Simulation summary

Task: estimate the r2SCAN+D3(BJ)-ATM result for a Sc dopant on a Ti site (Sc$_{Ti}$) (site 2 of 2) in monoclinic Ti$_{4}$LaCa$_{3}$O$_{12}$ [Pm] (substitution level 1/8) (remark: doubtful: it includes the strain energy of another functional's geometry).
Answer: substitution energy -1.10 eV

Task: estimate the r2SCAN result for an As dopant on a S site (As$_{S}$) (next to 1 Mg and 3 Ti) in rhombohedral Ti$_{3}$ScMg$_{2}$S$_{8}$ [R-3m] (substitution level 1/16).
Answer: substitution energy 1.67 eV

Task: estimate the r2SCAN result for a Cr dopant on a Ge site (Cr$_{Ge}$) in rhombohedral La$_{2}$MgGeO$_{6}$ [R-3] (substitution level 1/4).
Answer: substitution energy -0.53 eV

Task: estimate the r2SCAN result for P substituting for As (site 5 of 7) in InGa6As7 [Cm] (1 in 21).
Answer: substitution energy -0.05 eV

Q: What does MACE-MPA-0 (machine-learned potential) give for a Pt dopant on a Cu site (Pt$_{Cu}$) in L10 CuAu [P4/mmm] (substitution level 1/16)?
A: The substitution energy is 0.14 eV.

Task: estimate the PBEsol result for a Re dopant on a Si site (Re$_{Si}$) in akimotoite (magnesium metasilicate) (substitution level 1/8).
Answer: substitution energy 6.02 eV

Task: estimate the PBEsol result for a Ti dopant on a Sc site (Ti$_{Sc}$) in monoclinic Al$_{2}$ScYN$_{4}$ [P2/m] (substitution level 1/4).
Answer: substitution energy 0.74 eV

Q: What does HSE06 give for Cd substituting for In (site 1 of 2) in Ag2In [P-62m] (1 in 9) (remark: doubtful: the k-mesh, or the interpolation on it, may be too coarse)?
A: The substitution energy is -0.25 eV.

Task: estimate the r2SCAN result for V substituting for Ag in Ag2CdGeS4 [Pmn21] (1 in 8).
Answer: substitution energy 0.14 eV

Q: What does r2SCAN give for an Ag dopant on a Cu site (Ag$_{Cu}$) (site 2 of 2) in orthorhombic VCu$_{3}$S$_{2}$Te$_{2}$ [Cmm2] (substitution level 1/12)?
A: The substitution energy is 0.42 eV.

Task: estimate the r2SCAN result for an I dopant on a Te site (I$_{Te}$) (next to 1 Cd and 3 Mg) in trigonal Cd$_{3}$Mg$_{3}$S$_{4}$Te$_{2}$ [P3m1] (substitution level 1/8) (remark: doubtful).
Answer: substitution energy 0.69 eV

Q: What does r2SCAN+SOC give for Sn substituting for Mg in MgYAl4 [P-3m1] (1 in 6)?
A: The substitution energy is 0.60 eV.

Task: estimate the SCAN+rVV10 result for a Pb dopant on an Al site (Pb$_{Al}$) in monoclinic AlInY$_{2}$N$_{4}$ [Pm] (substitution level 1/4) (remark: doubtful: it includes the strain energy of another functional's geometry).
Answer: substitution energy 3.64 eV

Task: estimate the MACE-MPA-0 (machine-learned potential) result for Sc substituting for Bi in Bi2Ge3O9 [P63/m] (1 in 4).
Answer: substitution energy -4.49 eV

Q: What does r2SCAN+SOC give for Br substituting for Te (site 1 of 3) in Ba2AlTe4 [P21/m] (1 in 16) (remark: doubtful: it includes the strain energy of another functional's geometry)?
A: The substitution energy is -0.94 eV.

Q: What does HSE06 give for Hg substituting for B (site 3 of 3) in BeB2C2 [Pmmn] (1 in 16) (remark: doubtful: it includes the strain energy of another functional's geometry)?
A: The substitution energy is 8.96 eV.